Al₄CuNi (P3m1, no. 156) / TPSS / electronic DOS in a window of about ±0.2 eV centered on the Fermi energy: 0.340 states/eV per atom
Ni₃Pt₄Pd (I4/mmm, no. 139), +0.5% equibiaxial strain in (110) / r2SCAN / electronic DOS in a window of about ±0.2 eV centered on the Fermi energy: 0.868 states/eV per atom / degree of spin polarisation around EF: -55.25 % / largest single-site spin moment (m_max): 1.036 μ_B
NiGaGe2O6 (R3) / r2SCAN / electronic DOS in a window of about ±0.2 eV centered on the Fermi energy: 0.212 states/eV per atom / degree of spin polarisation around EF: -12.19 % / largest single-site spin moment (m_max): 1.639 μ_B
Cu3SbSe4 (I-42m), +1% uniaxial strain along [001] / r2SCAN / electronic DOS in a window of about ±0.2 eV centered on the Fermi energy: 0.258 states/eV per atom / strain-induced change in total energy: 0.281 meV/atom / uniaxial stress (tension positive): 0.420 GPa
Pb₆SiGeO₂ (P4/mmm, no. 123) / PBEsol (remark: doubtful) / electronic DOS in a window of about ±0.2 eV centered on the Fermi energy: 0.193 states/eV per atom
Ta6WMo (I4/mmm), +0.5% biaxial strain in the (110) plane / PBEsol / electronic DOS in a window of about ±0.2 eV centered on the Fermi energy: 1.075 states/eV per atom / strain-induced change in total energy: 0.942 meV/atom / mean in-plane normal stress in the tension-positive convention: 1.603 GPa
CoRuSc₄ (P4/mmm, no. 123) / LDA / electronic DOS in a window of about ±0.2 eV centered on the Fermi energy: 0.818 states/eV per atom / degree of spin polarisation around EF: -5.10 % / largest single-site spin moment (m_max): 0.327 μ_B / E_MAE (easy axis > 0): 0.000 meV/atom / MAE per unit volume (positive for easy-axis anisotropy): 0.000 MJ/m³ / local orbital moment on the most magnetic species: 0.019 μ_B
AgCu4NiBi2 (Pm) / r2SCAN / electronic DOS in a window of about ±0.2 eV centered on the Fermi energy: 0.372 states/eV per atom